First-principles data

Compound; Symmetry; Case; Method; Remark; Result
NiCo3Si8; Pm-3m, no. 221; -4.5% equibiaxial strain in (110), other strain components zero; PBE; -; "strain energy per atom 75.59 meV atom⁻¹; average in-plane stress (σ_xx + σ_yy)/2 (tensile > 0) -23.37 GPa"
Al4GaPAs4; R3m, no. 160; (0001)-plane biaxial strain: +1%; r2SCAN; -; "strain energy per atom 2.464 meV atom⁻¹; average in-plane stress (σ_xx + σ_yy)/2 (tensile > 0) 1.730 GPa"
ordered GaP0.625As0.375; Pm, no. 6; +1.5% equibiaxial strain in (100), other strain components zero; GFN1-xTB (tight binding); -; "strain energy per atom 4.865 meV atom⁻¹; average in-plane stress (σ_xx + σ_yy)/2 (tensile > 0) 2.178 GPa"
Ti2LaKO6; Amm2, no. 38; (001)-plane biaxial strain: -2%; vdW-DF-C09; -; "strain energy per atom 12.10 meV atom⁻¹; average in-plane stress (σ_xx + σ_yy)/2 (tensile > 0) -8.539 GPa"
B6N5P; Cm; +2% biaxial strain in the (010) plane, other dimensions held; r2SCAN; -; "strain energy per atom 14.01 meV atom⁻¹; average in-plane stress (σ_xx + σ_yy)/2 (tensile > 0) 15.69 GPa"
La2Pd4Ga3Al3; P6/mmm; +1% biaxial strain in the (10-10) plane; PET-OMat-S (machine-learned potential); -; "strain energy per atom 1.933 meV atom⁻¹; average in-plane stress (σ_xx + σ_yy)/2 (tensile > 0) 1.647 GPa"
ordered Sc0.5Ga0.5N; R-3m, no. 166; uniaxial strain ∥ [0001]: -1.5%; MACE-MPA-0 (machine-learned potential); -; "strain energy per atom 2.662 meV atom⁻¹; uniaxial stress σ (positive in tension) -5.407 GPa"
rock salt tin telluride; -; uniaxial strain ∥ [110]: +1.6%; PBEsol; -; "strain energy per atom 1.287 meV atom⁻¹; uniaxial stress σ (positive in tension) 0.831 GPa"
silicon clathrate VIII; -; uniaxial strain ∥ [001]: +3.6%; LDA; -; "strain energy per atom 11.09 meV atom⁻¹; uniaxial stress σ (positive in tension) 4.651 GPa"
B2 AuZn; Pm-3m; -1.2% biaxial strain in the (001) plane; PBEsol; doubtful; strain energy per atom 1.292 meV atom⁻¹
Ga2AlPAs2; Imm2; -1.2% uniaxial strain along [001]; PET-OMat-S+D3(BJ) (machine-learned potential); -; "strain energy per atom 0.750 meV atom⁻¹; uniaxial stress σ (positive in tension) -0.877 GPa"
dhcp Pd; P63/mmc; +2% biaxial strain in the (0001) plane; GFN1-xTB (tight binding); -; "strain energy per atom 4.302 meV atom⁻¹; average in-plane stress (σ_xx + σ_yy)/2 (tensile > 0) 1.739 GPa"
Mo4SSe3Te4; Pm, no. 6; [010] axis strained by -2.4%, remaining dimensions unchanged; r²SCAN+rVV10; -; "strain energy per atom 7.129 meV atom⁻¹; uniaxial stress σ (positive in tension) -4.157 GPa"
GaInO3; R3c, no. 161; +2% equibiaxial strain in (10-10), other strain components zero; MACE-MPA-0 (machine-learned potential); -; "strain energy per atom 9.580 meV atom⁻¹; average in-plane stress (σ_xx + σ_yy)/2 (tensile > 0) 6.361 GPa"
InYBa2Se5; Cmc21, no. 36; +4.5% equibiaxial strain in (001), other strain components zero; PET-OMat-S (machine-learned potential); -; "strain energy per atom 27.18 meV atom⁻¹; average in-plane stress (σ_xx + σ_yy)/2 (tensile > 0) 2.788 GPa"
ordered Zr0.5Ti0.5O2; Pmn21, no. 31; (001)-plane biaxial strain: -1%; rigid-ion Morse (force field); -; "strain energy per atom 2.551 meV atom⁻¹; average in-plane stress (σ_xx + σ_yy)/2 (tensile > 0) -3.519 GPa"
Ga3AsSb2; I-4m2, no. 119; (001)-plane biaxial strain: +4.5%; MACE-MPA-0 (machine-learned potential); -; "strain energy per atom 21.64 meV atom⁻¹; average in-plane stress (σ_xx + σ_yy)/2 (tensile > 0) 2.688 GPa"
ordered Mg0.5Zn0.5O; Cm, no. 8; uniaxial strain ∥ [001]: +4.5%; WC; doubtful: it includes the strain energy of another functional's geometry; strain energy per atom 13.09 meV atom⁻¹
SnSi5Ge6; Cm, no. 8; uniaxial strain ∥ [010]: +1%; PBEsol; -; "strain energy per atom 0.876 meV atom⁻¹; uniaxial stress σ (positive in tension) 1.275 GPa"
CuPt-ordered Ga0.5Al0.5As; R3m, no. 160; uniaxial strain ∥ [1-100]: -1.5%; PBE; -; "strain energy per atom 1.782 meV atom⁻¹; uniaxial stress σ (positive in tension) -1.571 GPa"
Cs2HgO2; I4/mmm; +2% biaxial strain in the (001) plane, other dimensions held; PBEsol; -; "strain energy per atom 2.997 meV atom⁻¹; average in-plane stress (σ_xx + σ_yy)/2 (tensile > 0) 0.793 GPa"
Ti6BSi2; P-62m, no. 189; (0001)-plane biaxial strain: +1.6%; MACE-MPA-0 (machine-learned potential); -; "strain energy per atom 5.821 meV atom⁻¹; average in-plane stress (σ_xx + σ_yy)/2 (tensile > 0) 3.903 GPa"
TiF2Cl2; Cmmm, no. 65; (010)-plane biaxial strain: -0.5%; rev-vdW-DF2; -; "strain energy per atom 0.836 meV atom⁻¹; average in-plane stress (σ_xx + σ_yy)/2 (tensile > 0) -0.839 GPa"
ordered V3Ge0.5Si0.5; Pm-3, no. 200; [001] axis strained by +2.4%, remaining dimensions unchanged; PBE; doubtful; strain energy per atom 5.801 meV atom⁻¹
dimanganese arsenide (Mn2As); P4/nmm, no. 129; [110] axis strained by +2.4%, remaining dimensions unchanged; MACE-MPA-0 (machine-learned potential); -; "strain energy per atom 4.606 meV atom⁻¹; uniaxial stress σ (positive in tension) 4.197 GPa"
Mo2Ta2O11; R-3m, no. 166; uniaxial strain ∥ [11-20]: +0.75%; PBE+D3(BJ); -; "strain energy per atom 0.302 meV atom⁻¹; uniaxial stress σ (positive in tension) 0.860 GPa"
TlScS2; P63/mmc, no. 194; (10-10)-plane biaxial strain: -2%; r2SCAN; -; "strain energy per atom 6.945 meV atom⁻¹; average in-plane stress (σ_xx + σ_yy)/2 (tensile > 0) -2.456 GPa"
Ca2Rb3Cl7; I4/mmm, no. 139; (110)-plane biaxial strain: +1%; PET-MAD-S 1.6 (machine-learned potential); -; "strain energy per atom 0.677 meV atom⁻¹; average in-plane stress (σ_xx + σ_yy)/2 (tensile > 0) 0.338 GPa"
ordered Ge0.5Si0.5O2; Cmmm, no. 65; uniaxial strain ∥ [010]: +1%; PET-MAD-S 1.6 (machine-learned potential); -; "strain energy per atom 1.348 meV atom⁻¹; uniaxial stress σ (positive in tension) 4.912 GPa"
GaIn7TeSe7; P3m1, no. 156; sheared by +4.5% between the [11-20] and [1-100] axes; rev-vdW-DF2; -; "strain energy per atom 3.765 meV atom⁻¹; shear stress 0.881 GPa"
TiZrSr2O6; P4/mcc, no. 124; (001)-plane biaxial strain: +1%; PBEsol; -; "strain energy per atom 2.199 meV atom⁻¹; average in-plane stress (σ_xx + σ_yy)/2 (tensile > 0) 2.983 GPa"
rhombohedral bismuth ferrite; -; (0001)-plane biaxial strain: -0.5%; SevenNet-l3i5 (machine-learned potential); -; "strain energy per atom 0.542 meV atom⁻¹; average in-plane stress (σ_xx + σ_yy)/2 (tensile > 0) -1.318 GPa"